First-principles data

TiSi₂O₆ (#5), uniaxially strained by -3.6% along [010], zero transverse strain by MACE-MPA-0 (machine-learned potential) => strain-induced change in total energy 4.460 meV/atom, tension-positive uniaxial stress -2.664 GPa
SrHfMn₂Ga₁₀ (#47), (001) biaxial strain, ε = +2.4% by MACE-MPA-0 (machine-learned potential) => strain-induced change in total energy 8.500 meV/atom, average in-plane normal stress (+ tensile, − compressive) 2.887 GPa
Zn2SeS (P-4m2), +1% biaxial strain in the (001) plane by Stillinger-Weber (force field) => strain-induced change in total energy 1.335 meV/atom, average in-plane normal stress (+ tensile, − compressive) 0.986 GPa
Ba₂ZrPbO₆ (#123), (110) biaxial strain, ε = -0.5% by vdW-DF-C09 => strain-induced change in total energy 0.743 meV/atom, average in-plane normal stress (+ tensile, − compressive) -1.586 GPa